Calculated properties

SbAs7O20 [#1] / r2SCAN / V/N: 12 Å³ per atom